DFT results

clean InP(110) surface, Si atom (in Cl3Si; bonded to 3 Cl, and to P of the surface) of the adsorbed product of the step Si2Cl6 → SiCl3* + SiCl3* (SiCl3 = trichlorosilyl), surface coverage 0.68 nm⁻²
functional: HSE06 ΔSCF on r2SCAN+rVV10 geometries
remark: its lab check passed, but had no case like this; the product may have lower forms
Si 2p3/2 core-level binding energy (CLBE, from the surface's pre-adsorption vacuum level, aligned to one measured peak): 108.01 eV

bare Co(0001) surface, Si atom (bonded to 3 H and N, and to 2 Co of the surface) of intact adsorbed trisilylamine, surface coverage 1.19 nm⁻²
functional: RPBE ΔSCF on r2SCAN+rVV10 geometries
remark: its lab check passed, but had no case like this; at best metastable, as a reacted form is lower
Si 2p3/2 BE (vs. E_F, one-point calibration to experiment): 100.44 eV